Relaxed structures from a DFT study of interstitial H in amorphous Sn-Zn oxide (Sn:Zn = 2:1)

They can include metastable forms and reference structures, such as a clean host or a free molecule. Learned potentials proposed many of the starting structures, and made any amorphous part.

A periodic cell (HO95Sn38Zn19, charge -1), relaxed in r2SCAN:
153
Lattice="12.4077 0 0 0 12.4077 0 0 0 12.4077" pbc="T T T"
O 9.829 6.183 0.063
O 0.005 7.997 0.065
O 1.682 9.924 0.076
O 3 1.11 0.272
O 12.209 5.055 0.419
O 2.264 6.157 0.407
O 8.303 1.451 0.63
Zn 5.023 8.072 0.584
O 9.115 8.973 0.607
O 5.215 6.082 0.748
O 6.092 11.018 0.667
Sn 10.91 12.205 0.837
Sn 1.811 8.063 1.104
O 0.639 12.262 1.072
Zn 10.942 8.716 1.205
O 5.353 1.791 1.339
Sn 6.791 0.361 1.444
O 10.217 3.563 1.384
O 0.788 2.865 1.491
O 3.625 8.796 1.604
Sn 7.473 9.689 1.558
O 7.739 6.783 1.736
Sn 10.625 5.545 1.801
Zn 1.333 4.89 1.86
O 8.539 11.415 1.923
Sn 1.972 1.38 2.037
O 7.3 3.815 2.132
O 2.837 11.591 2.167
O 10.444 1.005 2.4
Sn 8.804 2.5 2.358
Sn 6.291 5.46 2.37
H 1.298 6.876 2.364
O 11.213 10.675 2.387
Sn 4.397 10.356 2.638
O 10.508 7.444 2.663
O 5.923 9.014 2.674
O 1.324 9.155 2.759
Sn 0.853 11.075 2.808
O 12.061 5.008 3.041
Zn 5.1 2.562 3.115
O 5.789 11.731 3.098
O 7.357 1.31 3.175
O 8.45 9.208 3.339
O 3.115 2.078 3.445
O 4.924 4.49 3.486
O 9.388 5.241 3.544
O 0.776 0.599 3.599
Sn 8.61 7.175 3.595
Sn 9.618 10.794 3.665
O 2.081 4.851 3.797
Zn 11.591 1.842 3.887
O 6.684 6.603 4.033
O 9.506 2.559 4.369
O 3.639 7.121 4.529
O 3.909 9.712 4.462
Zn 5.45 8.09 4.57
Sn 2.163 8.593 4.58
O 0.721 10.468 4.707
Sn 6.584 0.145 4.777
O 5.197 1.516 4.8
Sn 0.436 5.386 4.8
O 8.541 11.953 4.848
Sn 3.676 5.121 4.944
O 0.557 7.435 4.884
Zn 11.149 8.094 5.178
O 11.878 3.442 5.3
O 10.504 9.989 5.284
O 11.219 0.503 5.365
Sn 9.888 4.357 5.354
O 9.205 7.554 5.441
Sn 3.312 1.479 5.459
O 2.686 12.01 5.532
Sn 0.639 12.118 5.834
O 3.623 3.373 5.916
O 11.168 5.906 5.921
Sn 9.388 1.069 5.98
O 8.193 5.021 6.161
O 7.387 1.403 6.343
O 5.811 11.329 6.274
O 1.363 1.577 6.4
O 6.265 8.205 6.439
Zn 3.837 10.676 6.416
O 1.39 4.936 6.542
O 2.386 9.139 6.481
O 4.064 5.669 6.911
O 9.611 2.807 7.013
Zn 7.503 3.43 6.981
Sn 8.081 7.157 7.067
Sn 0.506 3.176 7.216
Sn 10.264 10.158 7.327
O 11.49 8.507 7.378
O 0.016 10.975 7.408
O 9.466 12.071 7.429
O 4.087 1.132 7.486
Zn 5.939 0.584 7.599
O 8.467 9.221 7.574
Zn 6.621 9.966 7.622
Zn 5.164 7.152 7.653
Zn 4.251 3.127 7.768
Sn 11.528 6.423 7.942
Sn 1.004 9.2 7.855
O 1.013 7.081 7.983
O 6.083 3.342 8.217
O 11.595 4.373 8.174
Sn 2.567 5.855 8.248
O 9.582 6.502 8.248
O 2.316 3.611 8.422
O 6.763 6.319 8.351
O 3.37 10.737 8.371
O 11.849 1.826 8.552
O 3.575 7.64 8.597
O 6.838 11.872 8.89
Zn 3.157 0.155 9.044
Sn 10.215 2.985 9.023
O 8.604 4.231 9.198
O 10.274 10.585 9.345
Sn 8.799 11.98 9.352
O 5.696 9.562 9.534
Sn 6.585 4.696 9.655
O 9.024 1.478 9.81
O 1.445 9.257 9.779
Sn 3.655 9.257 9.812
O 4.624 5.212 9.884
O 11.524 6.442 9.982
O 3.706 1.864 10.123
Zn 0.073 0.985 10.23
O 2.049 5.477 10.256
Sn 9.619 5.803 10.328
O 1.576 12.241 10.348
Sn 2.41 3.402 10.421
O 9.076 7.84 10.543
O 10.508 3.844 10.847
Sn 6.131 11.035 10.888
O 0.69 2.753 10.964
Zn 9.609 9.624 11.011
O 8.169 11.062 11.049
O 6.354 3.25 11.126
O 7.626 5.709 11.086
O 4.022 10.922 11.123
Zn 0.206 9.635 11.242
Zn 7.806 2.005 11.254
O 6.14 0.606 11.433
Zn 0.389 6.248 11.405
O 3.81 7.895 11.365
Sn 3.836 5.854 11.615
O 11.195 1.203 11.84
Sn 4.808 2.121 11.838
O 3.553 3.794 12.05
O 11.085 10.602 12.035
Sn 2.387 11.705 12.108
Sn 8.12 7.301 12.221
O 6.665 8.692 12.297
Sn 11.7 3.132 12.401

A periodic cell (HO95Sn38Zn19, charge -1), relaxed in HSE06:
153
Lattice="12.4077 0 0 0 12.4077 0 0 0 12.4077" pbc="T T T"
O 9.835 6.158 0.078
O 0.024 8.016 0.11
O 1.709 9.934 0.076
O 3.013 1.077 0.297
O 2.233 6.191 0.35
O 12.208 5.046 0.434
O 8.273 1.438 0.638
Zn 5.017 8.072 0.565
O 9.114 8.988 0.617
O 6.122 11.027 0.633
O 5.176 6.078 0.771
Sn 10.971 12.21 0.838
Sn 1.83 8.079 1.125
O 0.654 12.241 1.084
Zn 10.931 8.704 1.225
O 5.362 1.795 1.316
O 10.232 3.545 1.399
Sn 6.779 0.351 1.456
O 0.803 2.849 1.479
O 3.638 8.831 1.588
Sn 7.458 9.681 1.565
O 7.744 6.756 1.733
Sn 10.624 5.522 1.812
Zn 1.335 4.873 1.863
Sn 1.97 1.36 2.039
O 8.477 11.395 1.978
O 7.325 3.826 2.135
O 2.82 11.592 2.226
Sn 8.798 2.486 2.345
O 10.43 0.992 2.368
Sn 6.289 5.446 2.355
H 1.46 6.896 2.415
O 11.201 10.687 2.399
O 10.491 7.413 2.654
O 5.918 9.057 2.709
Sn 4.373 10.36 2.671
O 1.335 9.169 2.78
Sn 0.849 11.081 2.834
O 12.085 5.051 3.038
Zn 5.075 2.546 3.111
O 5.749 11.756 3.083
O 7.341 1.317 3.171
O 8.457 9.169 3.325
O 3.1 2.063 3.447
O 4.925 4.488 3.482
O 0.76 0.609 3.584
O 9.41 5.228 3.556
Sn 8.609 7.145 3.588
Sn 9.591 10.765 3.66
O 2.076 4.856 3.822
Zn 11.566 1.82 3.879
O 6.684 6.587 4.006
O 9.514 2.549 4.358
O 3.64 7.116 4.549
O 3.878 9.704 4.475
Zn 5.466 8.075 4.575
Sn 2.158 8.57 4.586
O 0.695 10.496 4.717
Sn 6.581 0.148 4.757
O 5.177 1.493 4.799
Sn 0.429 5.388 4.812
O 8.538 11.96 4.824
Sn 3.68 5.117 4.934
O 0.552 7.429 4.881
Zn 11.133 8.082 5.203
O 11.864 3.464 5.306
O 10.475 9.982 5.285
O 11.216 0.517 5.383
Sn 9.897 4.345 5.357
O 9.186 7.531 5.433
Sn 3.3 1.485 5.46
O 2.659 12.031 5.558
Sn 0.622 12.128 5.848
O 3.625 3.374 5.899
O 11.166 5.909 5.931
Sn 9.378 1.063 5.968
O 8.218 5.009 6.164
O 5.815 11.327 6.241
O 7.384 1.401 6.314
O 1.341 1.596 6.386
O 6.27 8.182 6.448
Zn 3.813 10.679 6.406
O 2.341 9.142 6.477
O 1.369 4.94 6.555
O 4.038 5.657 6.907
O 9.606 2.784 7.016
Zn 7.506 3.423 6.977
Sn 8.091 7.155 7.071
Sn 0.498 3.184 7.22
Sn 10.252 10.158 7.321
O 11.477 8.511 7.384
O 0.004 10.972 7.404
O 9.452 12.063 7.408
O 4.084 1.146 7.481
Zn 5.931 0.566 7.562
O 8.471 9.209 7.557
Zn 6.628 9.96 7.606
Zn 5.172 7.112 7.667
Zn 4.26 3.143 7.753
Sn 0.978 9.198 7.855
Sn 11.517 6.414 7.952
O 0.989 7.083 7.989
O 6.09 3.377 8.218
O 11.576 4.371 8.159
Sn 2.545 5.867 8.228
O 6.786 6.307 8.345
O 9.584 6.518 8.265
O 2.308 3.611 8.414
O 3.4 10.734 8.367
O 11.857 1.851 8.559
O 3.569 7.639 8.584
O 6.84 11.87 8.862
Zn 3.164 0.156 9.038
Sn 10.215 2.986 9.023
O 8.626 4.239 9.219
O 10.245 10.592 9.323
Sn 8.789 11.985 9.326
O 5.699 9.577 9.547
Sn 6.606 4.703 9.666
O 9.037 1.469 9.803
O 1.45 9.274 9.761
Sn 3.667 9.256 9.793
O 4.671 5.24 9.912
O 11.534 6.411 9.989
O 3.698 1.877 10.138
Zn 0.086 1.011 10.237
O 2.083 5.475 10.221
Sn 9.632 5.798 10.345
O 1.586 12.256 10.349
Sn 2.417 3.415 10.407
O 9.121 7.834 10.581
O 10.522 3.833 10.846
Sn 6.125 11.062 10.87
O 0.71 2.775 10.974
Zn 9.589 9.651 11.018
O 8.152 11.081 11.016
O 6.365 3.25 11.12
O 7.648 5.727 11.082
O 4.021 10.924 11.105
Zn 7.8 1.98 11.25
O 3.833 7.898 11.339
Zn 0.225 9.636 11.263
O 6.112 0.618 11.385
Zn 0.397 6.261 11.434
Sn 3.834 5.866 11.604
Sn 4.816 2.138 11.826
O 11.225 1.214 11.857
O 3.556 3.805 12.028
O 11.09 10.633 12.022
Sn 2.402 11.705 12.084
Sn 8.152 7.3 12.239
O 6.685 8.66 12.336
Sn 11.711 3.136 12.4

A periodic cell (HO95Sn38Zn19, charge -1), relaxed in r2SCAN:
153
Lattice="12.4077 0 0 0 12.4077 0 0 0 12.4077" pbc="T T T"
O 6.646 8.608 0.073
O 1.45 10.169 0.116
O 9.659 6.001 0.173
O 3.03 1.196 0.354
O 12.199 5.07 0.387
O 5.198 6.236 0.372
O 8.321 1.489 0.57
O 9.142 8.868 0.62
Sn 2.007 8.279 0.688
O 6.096 11.009 0.691
Sn 10.881 12.128 0.745
O 2.336 6.273 0.821
O 0.595 12.359 1.037
Zn 5.21 7.905 1.224
Zn 10.991 8.626 1.188
Sn 6.741 0.434 1.339
O 3.75 9.101 1.301
O 5.432 2.012 1.371
O 0.815 2.878 1.5
O 10.389 3.459 1.514
Sn 7.534 9.722 1.548
Sn 6.158 4.862 1.733
Sn 10.668 5.516 1.842
O 8.656 11.424 1.789
Zn 1.413 4.824 1.856
O 7.465 6.626 1.98
Sn 1.911 1.341 2.1
O 2.792 11.624 2.118
O 11.275 10.528 2.227
Sn 9.038 2.219 2.361
O 10.513 0.764 2.461
O 7.814 3.818 2.517
O 1.373 8.853 2.541
O 10.474 7.423 2.646
Sn 4.429 10.461 2.577
Sn 0.903 10.878 2.576
O 5.941 9.041 2.744
H 8.385 4.479 3.039
O 12.218 5.191 2.998
O 5.759 11.85 3.03
O 7.43 1.257 3.087
Zn 4.905 2.617 3.189
O 8.49 9.267 3.317
O 3.036 2.043 3.523
O 0.763 0.43 3.603
O 5.158 4.551 3.565
O 9.468 5.249 3.605
Sn 9.704 10.86 3.57
Sn 8.558 7.217 3.664
O 2.198 4.886 3.797
Zn 11.7 1.752 3.987
O 3.815 9.781 4.322
O 9.642 2.444 4.376
O 3.719 7.162 4.402
Sn 2.189 8.564 4.496
O 0.845 10.32 4.498
Sn 6.636 0.242 4.704
Zn 5.399 8.283 4.719
O 5.211 1.581 4.806
Sn 0.537 5.331 4.82
O 0.616 7.376 4.843
O 8.59 11.974 4.776
Sn 3.811 5.177 4.935
O 6.978 7.136 4.993
Zn 11.267 8.119 4.951
O 11.987 3.374 5.23
O 10.585 10.006 5.165
O 11.276 0.417 5.407
Sn 9.993 4.243 5.374
O 9.508 7.479 5.386
Sn 3.335 1.451 5.547
O 2.755 11.945 5.617
Sn 0.718 11.985 5.715
O 3.622 3.4 5.912
O 11.253 5.745 5.941
Sn 9.448 0.999 6.005
O 8.265 4.901 6.1
O 5.876 11.511 6.167
O 7.451 1.442 6.325
O 1.38 1.522 6.418
O 2.337 9.049 6.441
Zn 3.919 10.443 6.449
O 1.395 4.9 6.593
O 5.323 8.927 6.607
Sn 8.105 6.961 6.796
Zn 7.486 3.379 6.946
O 4.03 5.799 6.886
O 9.699 2.762 6.995
Sn 0.522 3.132 7.229
Sn 10.151 10.018 7.192
O 11.443 8.436 7.317
O 8.317 9.085 7.256
O 12.401 10.891 7.268
Zn 6.655 10.089 7.393
O 9.377 11.948 7.386
O 4.105 1.188 7.534
Zn 5.944 0.576 7.555
Zn 5.09 7.358 7.661
Zn 4.209 3.185 7.763
Sn 0.934 9.139 7.785
Sn 11.47 6.377 7.908
O 0.955 7.037 8.066
O 6.04 3.413 8.168
O 11.605 4.327 8.214
O 6.689 6.384 8.155
O 9.508 6.473 8.181
Sn 2.572 5.87 8.284
O 3.38 10.773 8.374
O 11.806 1.788 8.539
O 2.314 3.665 8.482
O 3.497 7.647 8.729
O 6.756 11.753 8.858
Zn 3.131 0.182 9.005
Sn 10.188 2.966 9.02
O 8.53 4.201 9.163
O 10.076 10.368 9.228
Sn 8.734 11.885 9.326
Sn 6.464 4.781 9.578
O 8.965 1.412 9.734
O 1.326 9.385 9.705
O 4.471 5.271 9.84
Sn 3.519 9.345 9.828
O 5.55 9.434 9.863
O 11.371 6.427 9.953
Zn 12.387 0.99 10.209
O 3.669 1.891 10.181
Sn 9.48 5.782 10.27
O 1.531 12.333 10.285
O 1.921 5.499 10.395
Sn 2.37 3.422 10.469
O 8.952 7.74 10.633
O 10.41 3.803 10.866
Sn 6.039 11.022 10.943
O 0.646 2.741 10.952
Zn 9.477 9.53 11.004
O 6.306 3.273 11.062
O 7.52 5.673 11.066
Zn 0.094 9.716 11.124
O 8.095 11.037 11.057
O 3.91 11.052 11.135
Zn 7.8 2.061 11.177
Zn 0.222 6.278 11.353
O 3.139 7.983 11.377
O 6.099 0.627 11.542
Sn 3.628 5.982 11.594
O 11.134 1.21 11.836
O 10.972 10.653 11.825
Sn 4.769 2.209 11.866
O 3.494 3.892 12.08
Sn 2.321 11.878 12.051
Sn 11.7 3.136 12.388
Sn 8.033 7.187 12.359
O 0.051 8.017 12.377

A periodic cell (HO95Sn38Zn19, charge -1), relaxed in HSE06:
153
Lattice="12.4077 0 0 0 12.4077 0 0 0 12.4077" pbc="T T T"
O 6.68 8.598 0.09
O 1.479 10.182 0.087
O 9.65 5.962 0.173
O 3.013 1.186 0.364
O 12.191 5.064 0.398
O 5.169 6.273 0.357
O 8.295 1.475 0.576
O 9.146 8.883 0.627
Sn 2.014 8.304 0.686
O 6.129 11.012 0.668
O 2.313 6.298 0.799
Sn 10.941 12.136 0.757
O 0.61 12.337 1.061
Zn 5.207 7.933 1.197
Zn 10.989 8.621 1.193
Sn 6.731 0.42 1.338
O 3.748 9.131 1.3
O 5.397 1.954 1.364
O 0.82 2.865 1.498
O 10.388 3.445 1.502
Sn 7.529 9.712 1.56
Sn 6.142 4.833 1.702
Sn 10.659 5.485 1.845
O 8.622 11.399 1.842
Zn 1.402 4.834 1.862
O 7.487 6.622 1.979
Sn 1.914 1.336 2.104
O 2.786 11.625 2.159
Sn 9.031 2.21 2.349
O 11.276 10.547 2.257
O 10.506 0.775 2.427
O 7.827 3.794 2.546
O 1.389 8.885 2.542
O 10.454 7.383 2.607
Sn 4.413 10.459 2.602
Sn 0.907 10.895 2.617
O 5.93 9.057 2.745
O 12.205 5.174 3.008
O 5.754 11.838 3.017
O 7.423 1.247 3.073
H 8.385 4.445 3.062
Zn 4.895 2.629 3.192
O 8.491 9.225 3.315
O 3.022 2.038 3.53
O 0.759 0.437 3.607
O 5.14 4.556 3.593
O 9.485 5.232 3.619
Sn 9.677 10.82 3.571
Sn 8.568 7.184 3.655
O 2.182 4.901 3.813
Zn 11.687 1.745 3.991
O 3.789 9.775 4.328
O 9.654 2.43 4.372
O 3.698 7.158 4.42
Sn 2.18 8.557 4.499
O 0.842 10.331 4.519
Sn 6.64 0.248 4.676
Zn 5.401 8.252 4.715
O 5.191 1.55 4.794
Sn 0.523 5.334 4.824
O 0.609 7.375 4.823
O 8.598 11.98 4.755
Sn 3.795 5.17 4.938
O 7.001 7.126 4.996
Zn 11.268 8.125 5.015
O 11.974 3.38 5.245
O 10.565 10.012 5.176
O 11.284 0.427 5.429
Sn 10.003 4.231 5.374
O 9.511 7.458 5.372
Sn 3.326 1.455 5.549
O 2.735 11.961 5.642
Sn 0.711 11.993 5.729
O 3.622 3.394 5.91
Sn 9.445 0.994 5.991
O 11.253 5.74 5.951
O 8.294 4.894 6.111
O 5.9 11.504 6.124
O 7.452 1.439 6.292
O 1.374 1.539 6.42
O 2.31 9.038 6.44
Zn 3.9 10.419 6.454
O 1.382 4.894 6.588
O 5.32 8.919 6.596
Sn 8.124 6.947 6.788
Zn 7.485 3.371 6.934
O 4 5.797 6.885
O 9.691 2.742 6.996
Sn 0.514 3.143 7.223
O 8.345 9.078 7.234
Sn 10.158 10.028 7.2
O 11.441 8.439 7.319
Zn 6.694 10.082 7.295
O 12.4 10.88 7.262
O 9.371 11.947 7.37
Zn 5.938 0.55 7.521
O 4.109 1.191 7.531
Zn 5.087 7.349 7.664
Zn 4.218 3.191 7.76
Sn 0.923 9.13 7.785
Sn 11.463 6.364 7.917
O 6.703 6.389 8.136
O 0.942 7.028 8.062
O 6.049 3.456 8.161
O 11.588 4.323 8.193
O 9.513 6.489 8.189
Sn 2.563 5.88 8.288
O 3.394 10.762 8.38
O 11.819 1.817 8.542
O 2.319 3.698 8.49
O 3.487 7.65 8.731
O 6.757 11.747 8.834
Zn 3.139 0.176 9.01
Sn 10.188 2.969 9.016
O 8.553 4.214 9.183
O 10.059 10.386 9.219
Sn 8.717 11.89 9.301
Sn 6.47 4.798 9.582
O 8.979 1.403 9.725
O 1.324 9.395 9.685
O 4.492 5.297 9.85
Sn 3.521 9.348 9.831
O 5.534 9.436 9.92
O 11.376 6.387 9.955
Zn 12.406 1.025 10.212
O 3.665 1.909 10.199
Sn 9.486 5.777 10.286
O 1.536 12.348 10.291
O 1.942 5.513 10.39
Sn 2.384 3.444 10.469
O 9.001 7.732 10.672
O 10.432 3.784 10.86
Sn 6.036 11.039 10.94
O 0.669 2.77 10.963
O 6.31 3.267 11.038
O 7.523 5.703 11.047
Zn 9.454 9.555 11.018
O 8.083 11.056 11.026
Zn 0.105 9.729 11.13
O 3.908 11.081 11.116
Zn 7.793 2.039 11.171
Zn 0.224 6.288 11.372
O 3.124 8.002 11.372
O 6.085 0.63 11.521
Sn 3.631 6.006 11.588
O 10.978 10.675 11.84
O 11.172 1.215 11.856
Sn 4.779 2.225 11.864
Sn 2.332 11.887 12.04
O 3.507 3.904 12.065
Sn 11.709 3.138 12.388
Sn 8.06 7.182 12.378
O 0.065 8.039 12.381

A periodic cell (O95Sn38Zn19), relaxed in r2SCAN:
152
Lattice="12.4077 0 0 0 12.4077 0 0 0 12.4077" pbc="T T T"
O 0.082 8.021 0.004
O 1.506 10.159 0.121
O 9.695 6.055 0.178
O 6.606 8.527 0.158
O 3.03 1.188 0.366
O 12.21 5.076 0.41
O 8.416 1.378 0.571
O 9.128 8.921 0.646
Sn 2.034 8.274 0.721
O 6.1 10.989 0.712
O 5.217 5.99 0.761
Sn 10.876 12.189 0.78
O 2.375 6.265 0.887
O 0.602 12.346 1.058
Zn 10.995 8.653 1.209
Zn 5.208 7.843 1.328
Sn 6.775 0.431 1.352
O 5.424 2.01 1.36
O 3.768 9.051 1.398
O 0.828 2.872 1.503
O 10.434 3.458 1.546
Sn 7.515 9.71 1.613
O 7.731 3.827 1.666
Zn 1.397 4.814 1.876
Sn 10.637 5.5 1.87
O 8.572 11.434 1.884
Sn 1.914 1.331 2.112
Sn 6.391 5.085 2.108
O 7.518 6.752 2.071
O 2.798 11.622 2.16
Sn 8.955 2.364 2.337
O 11.258 10.565 2.267
O 10.457 0.821 2.475
O 10.485 7.418 2.635
O 1.372 8.862 2.564
Sn 4.441 10.479 2.607
Sn 0.898 10.883 2.612
O 5.95 9.062 2.817
O 12.21 5.193 3.014
O 5.783 11.879 3.037
O 7.363 1.405 3.101
Zn 4.901 2.528 3.156
O 8.528 9.263 3.364
O 3.021 2.063 3.538
O 0.75 0.432 3.618
O 5.207 4.495 3.578
O 9.402 5.228 3.581
Sn 9.696 10.887 3.606
Sn 8.678 7.235 3.742
O 2.213 4.909 3.806
Zn 11.646 1.757 3.942
O 9.568 2.501 4.36
O 3.786 7.156 4.412
O 3.827 9.792 4.354
Sn 2.216 8.566 4.51
O 0.843 10.321 4.534
Sn 6.644 0.281 4.718
O 5.191 1.578 4.815
Sn 0.531 5.337 4.826
Zn 5.459 8.313 4.76
O 8.585 12.035 4.777
O 0.645 7.381 4.862
Sn 3.789 5.193 4.98
O 7.041 7.152 5.014
Zn 11.35 8.215 5.098
O 11.958 3.375 5.219
O 10.59 10.07 5.22
Sn 9.968 4.284 5.339
O 11.268 0.466 5.422
O 9.583 7.517 5.47
Sn 3.329 1.467 5.566
O 2.748 11.962 5.646
Sn 0.709 12.011 5.723
O 3.696 3.419 5.912
Sn 9.44 1.042 6.02
O 11.267 5.739 5.968
O 8.274 4.944 6.139
O 5.889 11.53 6.176
O 7.439 1.481 6.345
O 1.39 1.555 6.43
O 2.365 9.036 6.456
Zn 3.926 10.447 6.471
O 1.418 4.877 6.575
O 5.353 8.941 6.638
Sn 8.133 6.992 6.845
O 4.035 5.82 6.926
O 9.695 2.801 7.005
Zn 7.504 3.417 6.988
Sn 0.483 3.15 7.204
Sn 10.179 10.068 7.247
O 11.489 8.482 7.349
O 8.349 9.119 7.305
O 0.033 10.926 7.306
Zn 6.688 10.121 7.393
O 9.362 11.987 7.404
Zn 5.947 0.596 7.566
O 4.101 1.202 7.551
Zn 5.112 7.376 7.701
Zn 4.228 3.199 7.789
Sn 0.997 9.18 7.832
Sn 11.493 6.399 7.926
O 0.979 7.046 8.065
O 6.049 3.462 8.199
O 11.629 4.349 8.248
O 6.714 6.414 8.192
O 9.539 6.505 8.222
Sn 2.581 5.891 8.335
O 3.347 10.733 8.4
O 11.802 1.803 8.531
O 2.378 3.735 8.509
O 3.512 7.656 8.761
O 6.749 11.783 8.881
Zn 3.122 0.165 8.995
Sn 10.196 2.991 9.033
O 8.551 4.242 9.192
O 10.115 10.452 9.268
Sn 8.726 11.94 9.348
Sn 6.507 4.802 9.624
O 8.971 1.459 9.764
O 1.358 9.339 9.774
Sn 3.556 9.325 9.889
O 5.58 9.439 9.902
O 4.572 5.352 9.989
O 11.412 6.439 9.976
Zn 12.402 1.009 10.197
O 3.678 1.901 10.193
Sn 9.519 5.809 10.298
O 1.534 12.335 10.281
Sn 2.389 3.437 10.49
O 1.982 5.516 10.46
O 9.009 7.793 10.636
O 0.655 2.766 10.936
O 10.411 3.816 10.892
Zn 9.51 9.591 11.016
Sn 6.05 11.043 10.962
O 6.338 3.274 11.079
O 7.544 5.728 11.098
O 8.103 11.056 11.068
Zn 0.107 9.726 11.173
O 3.919 11.051 11.152
Zn 7.876 2.142 11.271
Zn 0.253 6.282 11.38
O 3.286 7.934 11.476
O 6.111 0.619 11.582
Sn 3.699 5.921 11.733
O 11.174 1.228 11.837
Sn 4.799 2.196 11.861
O 10.992 10.666 11.901
Sn 2.323 11.887 12.048
O 3.512 3.863 12.124
Sn 8.094 7.248 12.345
Sn 11.724 3.148 12.394
